When CaIrGaSi (R3m) is calculated with r2SCAN meta-GGA, the DOS near E_F (about ±0.2 eV) is 0.469 states/eV per atom, the mean magnitude of the group velocity on the Fermi surface is 6.449 10⁵ m/s, the free-carrier plasma energy averaged over all directions is 5.424 eV, the intraband plasma energy for polarisation parallel to the basal plane is 5.894 eV, the Drude plasma energy ħω_p along the c axis is 4.332 eV and the ρ_0λ averaged over transport directions is 12.00 10⁻¹⁶ Ω m².
When AsAuCa (I41md) is calculated with mBEEF, the DOS near E_F (about ±0.2 eV) is 0.274 states/eV per atom.
When RuB (P-6m2) (-2% biaxial strain in the (10-10) plane) is calculated with SCAN, the DOS near E_F (about ±0.2 eV) is 0.251 states/eV per atom, the mean magnitude of the group velocity on the Fermi surface is 7.278 10⁵ m/s, the elastic strain energy is 19.67 meV per atom and the avg. in-plane stress (+ = tension) is -16.23 GPa.
We ran v2-sregTM on In2PSb (R3m) and found that its DOS near E_F (about ±0.2 eV) is 0.037 states/eV per atom.
When AgAu5 (Cmmm) (under uniaxial strain of -0.5% in the [010] direction) is calculated with r2SCAN meta-GGA, the DOS near E_F (about ±0.2 eV) is 0.273 states/eV per atom, the elastic strain energy is 0.092 meV per atom and the uniaxial tensile stress (negative in compression) is -0.227 GPa.
We ran HSE06 hybrid DFT on MoSi6Zr (P4/mmm) and found that its DOS near E_F (about ±0.2 eV) is 0.518 states/eV per atom, its degree of spin polarisation around E_F is -1.56 % and its highest spin magnetic moment among all atomic sites is 0.587 μB.
When Au2CeIn (Fm-3m) is calculated with DFT (PBEsol) (remark: doubtful: the average over energy may be far from the value at the Fermi level itself, and can even change the other way), the DOS near E_F (about ±0.2 eV) is 1.759 states/eV per atom.
We ran OFR2 on Al2Ru7 (P-3m1) (cell parameters taken from Fe7Al2) and found that its DOS near E_F (about ±0.2 eV) is 0.703 states/eV per atom, its degree of spin polarisation around E_F is -16.12 % and its highest spin magnetic moment among all atomic sites is 0.771 μB.
We ran DFT-LDA on ScTi5 (P-62m) and found that its DOS near E_F (about ±0.2 eV) is 1.055 states/eV per atom.
We ran r2SCAN+D3(BJ)-ATM on Zr2SSe2Te (Cm) (-1% uniaxial strain along [010]) and found that its DOS near E_F (about ±0.2 eV) is 0.068 states/eV per atom, its elastic strain energy is 0.913 meV per atom and its uniaxial tensile stress (negative in compression) is -0.983 GPa.
We ran WC on ZrNi2Si2 (I4/mmm) (at 5 GPa) and found that its DOS near E_F (about ±0.2 eV) is 0.595 states/eV per atom.
We ran DFT (PBEsol) on Al3La4Ni (Pmm2) and found that its DOS near E_F (about ±0.2 eV) is 1.081 states/eV per atom.
We ran DFT-LDA on SrAu5Zn (I-4m2) (remark: doubtful) and found that its DOS near E_F (about ±0.2 eV) is 0.398 states/eV per atom.
When AsGeLa2Pd2 (P-6m2) (at a pressure of 4 GPa) is calculated with r2SCAN meta-GGA, the DOS near E_F (about ±0.2 eV) is 0.551 states/eV per atom.
We ran HSE06 hybrid DFT on TaMo3Ni2 (Fmm2) and found that its DOS near E_F (about ±0.2 eV) is 0.593 states/eV per atom, its Hill shear modulus is 122.4 GPa, its Young's modulus (Voigt–Reuss–Hill average) is 317.0 GPa, its isotropic Poisson ratio (VRH) is 0.295, its longitudinal wave velocity of the polycrystalline aggregate is 6.062 km/s and its shear sound speed (polycrystalline) is 3.269 km/s.
We ran DFT (PBEsol) on Mn3Mo (Immm) (-0.8% biaxial strain in the (001) plane) and found that its DOS near E_F (about ±0.2 eV) is 1.374 states/eV per atom, its mean magnitude of the group velocity on the Fermi surface is 2.444 10⁵ m/s, its degree of spin polarisation around E_F is 47.46 %, its highest spin magnetic moment among all atomic sites is 1.513 μB, its elastic strain energy is 1.984 meV per atom and its avg. in-plane stress (+ = tension) is -3.027 GPa.
When HfMo4TaW2 (P4/mmm) is calculated with HISS, the DOS near E_F (about ±0.2 eV) is 0.512 states/eV per atom.
We ran DFT-LDA on Ga2Na5 (R-3m) (cell parameters taken from Na5Sn2) and found that its DOS near E_F (about ±0.2 eV) is 0.486 states/eV per atom.
When Bi2Te3-type In2Te3 (under uniaxial strain of +3% in the [11-20] direction) is calculated with HSE06+D3(BJ), the DOS near E_F (about ±0.2 eV) is 0.169 states/eV per atom, the elastic strain energy is 5.381 meV per atom and the uniaxial tensile stress (negative in compression) is 1.871 GPa.
We ran r2SCAN+rVV10 on ZrNi2 (Fd-3m) and found that its DOS near E_F (about ±0.2 eV) is 0.926 states/eV per atom.
When HgPb2S4Sn (Pmm2) is calculated with SCAN, the DOS near E_F (about ±0.2 eV) is 0.111 states/eV per atom.
When Hf3Mn2In (Cmmm) is calculated with HSE06 hybrid DFT (remark: doubtful: a missing or small moment may come from starting with too little spin, or none), the DOS near E_F (about ±0.2 eV) is 0.587 states/eV per atom.
We ran HSE12s on W2IrNi (Pmm2) and found that its DOS near E_F (about ±0.2 eV) is 0.489 states/eV per atom and its mean magnitude of the group velocity on the Fermi surface is 5.508 10⁵ m/s.
When Al2RhRu2Ti (Cmmm) (under uniaxial strain of +1.2% in the [010] direction) is calculated with DFT-LDA, the DOS near E_F (about ±0.2 eV) is 0.419 states/eV per atom.